Q: What does PBE-D3(BJ) give for SiO$_{2}$ with the STF topology at 320 K and 6 bar?
A: The energy relative to quartz is 10.8 kJ/mol per T.